DFT results

r2SCAN+rVV10 gives 4-atom Bi nucleus on a Ru(0001) substrate (no chemical reaction with the support) (remark: this method missed its lab check; a larger cell may hold a lower, longer shape) an energy of the heaped or upright form less the flat-lying form of 3.68 eV. r2SCAN+rVV10 predicts that Cu4 cluster adsorbed on monolayer WSe2 (no chemical reaction with the support) (remark: this method missed its lab check) has an energy of the heaped or upright form less the flat-lying form of 0.02 eV. HSE06+D3(BJ)//r2SCAN+rVV10 gives Ta_2 cluster on α-cristobalite SiO2(101) functionalized with F at 4.9 per nm² (no chemical reaction with the support) (remark: the same calculation in r2SCAN+rVV10 missed its lab check; an atom lies within the surface; rests on an intact structure that is metastable against reacting with the surface) an energy of the heaped or upright form less the flat-lying form of 1.29 eV. r2SCAN+rVV10 predicts that Rh_2 cluster on the clean ZrN(100) surface (no chemical reaction with the support) (remark: this method missed its lab check; the program warned about an electronic state) has an energy of the heaped or upright form less the flat-lying form of 2.36 eV. DFT-PBEsol gives In_4 cluster on the clean AlN(10-10) surface (no chemical reaction with the support) (remark: the same calculation in r2SCAN+rVV10 missed its lab check) an energy of the heaped or upright form less the flat-lying form of 0.71 eV. rev-vdW-DF2 gives Ni5 cluster adsorbed on clean alpha-Al2O3(0001) (no chemical reaction with the support) (remark: the same calculation in r2SCAN+rVV10 missed its lab check; the flat form isn't level) an energy of the heaped or upright form less the flat-lying form of 0.46 eV. rev-vdW-DF2 gives a cluster of 3 Pd atoms on graphene (no chemical reaction with the support) (remark: the same calculation in r2SCAN+rVV10 missed its lab check) an energy of the heaped or upright form less the flat-lying form of 0.17 eV. DFT-PBEsol gives an Al cluster with 2 atoms on θ-TaN(0001), the next N sites being fully occupied by NH (no chemical reaction with the support) (remark: the same calculation in r2SCAN+rVV10 missed its lab check; an idealized termination) an energy of the heaped or upright form less the flat-lying form of 1.30 eV. RPBE gives 5-atom Ag nucleus on a Ta(110) substrate (no chemical reaction with the support) (remark: the same calculation in r2SCAN+rVV10 missed its lab check) an energy of the heaped or upright form less the flat-lying form of 1.12 eV. DFT-PBEsol predicts that a supported Cu cluster (4 atoms) on clean TiO2(110) in the rutile structure (no chemical reaction with the support) (remark: the same calculation in r2SCAN+rVV10 missed its lab check; depends on the slab's thickness) has an energy of the heaped or upright form less the flat-lying form of 0.01 eV. r2SCAN+rVV10 gives Mn5 cluster adsorbed on monolayer MoS2 (no chemical reaction with the support) (remark: this method missed its lab check) an energy of the heaped or upright form less the flat-lying form of -0.43 eV. DFT-PBEsol predicts that the clean m-HfO2(-111) surface with an adsorbed W_4 cluster (no chemical reaction with the support) (remark: the same calculation in r2SCAN+rVV10 missed its lab check) has an energy of the heaped or upright form less the flat-lying form of 0.26 eV. DFT-PBEsol gives 6-atom Ir nucleus on a Cu(100) substrate (no chemical reaction with the support) (remark: the same calculation in r2SCAN+rVV10 missed its lab check; a larger cell may hold a lower, longer shape) an energy of the heaped or upright form less the flat-lying form of 1.61 eV. HSE06+D3(BJ)//r2SCAN+rVV10 gives a 4-atom Co cluster on bare Si(100), with buckled dimers (p(2×2)) (unreacted with the surface) (remark: the same calculation in r2SCAN+rVV10 missed its lab check; an atom lies within the surface; may include a change of the surface itself; rests on an intact structure that is metastable against reacting with the surface; the program warned about an electronic state; its magnetic state differs between methods; the flat form isn't level) an energy of the heaped or upright form less the flat-lying form of 0.50 eV. rev-vdW-DF2 gives Co_6 cluster on the clean MgO(100) surface (no chemical reaction with the support) (remark: the same calculation in r2SCAN+rVV10 missed its lab check; the flat form isn't level) an energy of the heaped or upright form less the flat-lying form of -1.26 eV. DFT-PBEsol predicts that W_6/β-Si3N4(0001) (bare surface) (no chemical reaction with the support) (remark: the same calculation in r2SCAN+rVV10 missed its lab check; rests on an intact structure that is metastable against reacting with the surface; the surface is metastable, as it has a lower form; the flat form isn't level) has an energy of the heaped or upright form less the flat-lying form of -0.55 eV. DFT-PBEsol gives a 6-atom W cluster on Ag(111) (unreacted with the surface) (remark: the same calculation in r2SCAN+rVV10 missed its lab check; rests on an intact structure that is metastable against reacting with the surface) an energy of the heaped or upright form less the flat-lying form of -0.95 eV. r2SCAN+rVV10 predicts that a 5-atom Pt cluster on Mo(110) (unreacted with the surface) (remark: this method missed its lab check) has an energy of the heaped or upright form less the flat-lying form of 2.36 eV. RPBE gives Ni_6/NH-TiN(111) (full NH layer on the next N sites) (no chemical reaction with the support) (remark: the same calculation in r2SCAN+rVV10 missed its lab check; a lower flat form between the capping groups may have been missed; a larger cell may hold a lower, longer shape; rests on an intact structure that is metastable against reacting with the surface; an idealized termination) an energy of the heaped or upright form less the flat-lying form of -1.38 eV. RPBE gives Ir_3 cluster on the clean TiC(100) surface (no chemical reaction with the support) (remark: the same calculation in r2SCAN+rVV10 missed its lab check) an energy of the heaped or upright form less the flat-lying form of 1.46 eV. r2SCAN+rVV10 predicts that Ni_6 cluster on the clean NiAl(110) surface (no chemical reaction with the support) (remark: this method missed its lab check) has an energy of the heaped or upright form less the flat-lying form of 0.20 eV. DFT-PBEsol predicts that Mo3 cluster adsorbed on monolayer MoTe2 (no chemical reaction with the support) (remark: the same calculation in r2SCAN+rVV10 missed its lab check; the flat form isn't level) has an energy of the heaped or upright form less the flat-lying form of 0.27 eV. r2SCAN+rVV10 predicts that Ag_5 cluster on the clean TaC(100) surface (no chemical reaction with the support) (remark: this method missed its lab check) has an energy of the heaped or upright form less the flat-lying form of 0.05 eV. rev-vdW-DF2 predicts that Ru4 cluster adsorbed on monolayer MoSe2 (no chemical reaction with the support) (remark: the same calculation in r2SCAN+rVV10 missed its lab check; the flat form isn't level) has an energy of the heaped or upright form less the flat-lying form of -0.99 eV.